SCAN+rVV10 predicts that a neutral nitrogen interstitial defect (N_i) in ZrV6Sn4 (C2/m) (33-atom supercell, elemental reference states) (remark: doubtful: it includes the strain energy of another functional's geometry) has a defect formation energy of -2.6 eV.

TM predicts that neutral antisite silver on the scandium sublattice (Ag_Sc) in Sc2AgGa (Fm-3m) (32-atom supercell, elemental reference states) (remark: doubtful: it includes the strain energy of another functional's geometry) has a defect formation energy of 1.0 eV.

MACE-MPA-0 (machine-learned potential) gives neutral antisite indium on the palladium sublattice (In_Pd) in ordered TiPdAuIn0.5Al0.5 (P-4m2) (32-atom supercell, elemental reference states) a defect formation energy of 1.8 eV.

DFT (LDA) predicts that a neutral H interstitial in LuLaO2 (R-3m) (28-atom cell, from the pure elements) (remark: doubtful: it includes the strain energy of another functional's geometry) has a defect formation energy of -0.2 eV.

DFT-r2SCAN gives a neutral vacancy on the carbon sublattice (V_C) (next to 1 Hf and 5 Nb) in HfNb5C4 (P-1) (30-atom supercell, elemental reference states) a defect formation energy of 2.8 eV.

DFT-PBEsol gives a neutral Sr vacancy in SrPb2O2Cl2 (C2/m) (28-atom cell, from the pure elements) (remark: doubtful: it includes the strain energy of another functional's geometry) a defect formation energy of 7.4 eV.

DFT-r2SCAN gives a neutral vacancy on the titanium sublattice (V_Ti) (site 1 of 4) in Ti4WAl2C3 (R3m) (40-atom supercell, elemental reference states) a defect formation energy of 6.5 eV.

optPBE-vdW predicts that a neutral vacancy on the copper sublattice (V_Cu) (site 4 of 5) in LaCu10In (Pmmm) (24-atom supercell, elemental reference states) (remark: doubtful: it includes the strain energy of another functional's geometry) has a defect formation energy of 0.3 eV.

DFT-PBEsol gives a neutral P-on-Mo antisite in VMoP2 (P-3m1) (36-atom cell, from the pure elements) a defect formation energy of 3.7 eV.

DFT-r2SCAN gives a neutral oxygen interstitial defect (O_i) in Ta2W2VC5 (I4/mmm) (50-atom supercell, elemental reference states) (remark: doubtful: the cells may differ in a second way, such as a distortion that only some of them made, so their differences needn't come from the stated change) a defect formation energy of 2.5 eV.

r²SCAN+SOC gives a neutral vacancy on the silicon sublattice (V_Si) in Y4SiSe3 (I4/mmm) (32-atom supercell, elemental reference states) a defect formation energy of 2.9 eV.

DFT-r2SCAN gives a neutral vacancy on the cadmium sublattice (V_Cd) (site 2 of 3) in Pb3Cd3S5Se (P1) (24-atom supercell, elemental reference states) a defect formation energy of 2.5 eV.

DFT-PBEsol gives a neutral C vacancy in Mn4ZnGaC2 (P-6m2) (32-atom cell, from the pure elements) a defect formation energy of 1.6 eV.

TM predicts that a neutral vacancy on the niobium sublattice (V_Nb) in NbAuAl (I4mm) (27-atom supercell, elemental reference states) (remark: doubtful: it includes the strain energy of another functional's geometry) has a defect formation energy of 2.0 eV.

optB88-vdW gives neutral antisite platinum on the bismuth sublattice (Pt_Bi) in Sc6PtBi2 (P31m) (27-atom supercell, elemental reference states) (remark: doubtful: it includes the strain energy of another functional's geometry) a defect formation energy of -0.9 eV.

DFT-PBEsol gives a neutral native oxygen interstitial (O_i) in Mg3Zn4O7 (C2) (28-atom supercell, elemental reference states) a defect formation energy of 1.5 eV.

DFT-r2SCAN predicts that a neutral O vacancy (site 2 of 4) in ScCu4Ga3O8 (P2/m) (32-atom cell, from the pure elements) has a defect formation energy of 5.1 eV.

r²SCAN+rVV10+SOC gives a neutral La vacancy (site 2 of 5) in La12AgAl3 (P4/mmm) (32-atom cell, from the pure elements) (remark: doubtful: it includes the strain energy of another functional's geometry) a defect formation energy of 1.4 eV.

WC predicts that a neutral vacancy on the tin sublattice (V_Sn) (next to 1 Ge and 3 Sn) in Sn5SiGe6 (P1) (24-atom supercell, elemental reference states) (remark: doubtful: it includes the strain energy of another functional's geometry) has a defect formation energy of 1.1 eV.

DFT-HSE06 gives a neutral vacancy on the aluminum sublattice (V_Al) in CrAl (P4/nmm) (in the aluminum-rich limit, using a cell of 32 atoms) (remark: doubtful: it includes the strain energy of another functional's geometry) a defect formation energy of 2.7 eV.

DFT (LDA) gives a neutral H interstitial in CaYIr4 (F-43m) (24-atom cell, from the pure elements) (remark: doubtful: it includes the strain energy of another functional's geometry) a defect formation energy of -0.3 eV.

r²SCAN+D3(BJ) gives a neutral vacancy on the yttrium sublattice (V_Y) (next to 2 As, 3 Bi and 1 Sb) in Y6As2SbBi3 (P-1) (36-atom supercell, elemental reference states) a defect formation energy of 5.0 eV.

PET-OMat-S (machine-learned potential) gives neutral antisite palladium on the tin sublattice (Pd_Sn) (6-fold site) in PdAu3In3Sn3 (P3m1) (30-atom supercell, elemental reference states) a defect formation energy of 0.3 eV.

PET-OMat-S (machine-learned potential) gives a neutral Se vacancy (site 5 of 6) in Cd5ZnSe6 (P3m1) (36-atom cell, from the pure elements) a defect formation energy of 2.8 eV.